DFT results

Task: estimate the DFT (LDA) result for Cd2Zn6S6TeSe (Pm) (+3% biaxial strain in the (100) plane, other dimensions held).
Answer: average electron effective mass 0.09 m_e

Task: estimate the DFT-PBE result for ZrSnHf2Si4O16 (Immm) (-1.2% biaxial strain in the (001) plane).
Answer: average electron effective mass 0.64 m_e